{"formula": "Rb2ZrH6", "sg": "Ama2", "xc": "DFT (r2SCAN)", "mean atoms-in-molecules (AIM) charge on Rb [e]": 0.79, "mean atoms-in-molecules (AIM) charge on Zr [e]": 2.04, "mean atoms-in-molecules (AIM) charge on H [e]": -0.60}
{"formula": "Zr2HfSc", "sg": "R3m", "xc": "DFT (r2SCAN)", "mean atoms-in-molecules (AIM) charge on Hf [e]": 0.00, "mean atoms-in-molecules (AIM) charge on Zr [e]": -0.37}
{"formula": "Ga6TaHf", "sg": "P4/mmm", "xc": "DFT (r2SCAN)", "mean atoms-in-molecules (AIM) charge on Hf [e]": 1.27, "mean atoms-in-molecules (AIM) charge on Ta [e]": 0.71, "mean atoms-in-molecules (AIM) charge on Ga [e]": -0.33}
{"formula": "Sc2Rh4GaGe", "sg": "P4/mmm", "xc": "DFT (r2SCAN)", "mean atoms-in-molecules (AIM) charge on Sc [e]": 1.56, "mean atoms-in-molecules (AIM) charge on Rh [e]": -0.87, "mean atoms-in-molecules (AIM) charge on Ga [e]": 0.33, "mean atoms-in-molecules (AIM) charge on Ge [e]": 0.05}